Sc$_{4}$BiSb$_{3}$S$_{4}$ (I4mm)
functional: OFR2
electronic DOS in a window of about ±0.4 eV centered on the Fermi energy: 0.419 states/eV per atom

TaSiC2 (P63mc)
functional: r2SCAN
resistivity ρ at 300 K: 37.3 μΩ-cm

In5AlP6 (Pmm2)
functional: r2SCAN
lowest zone-centre optic mode frequency (negative when imaginary): 51.67 1/cm
isotropic average of the lattice thermal conductivity tensor at 300 K: 29.75 W/(m K)
isotopically pure lattice thermal conductivity κ$_{pure}$ at 300 K, averaged over x, y and z: 29.87 W/(m K)

YAu$_{2}$Si$_{2}$ (I4/mmm)
functional: HSE06
electronic DOS in a window of about ±0.2 eV centered on the Fermi energy: 0.194 states/eV per atom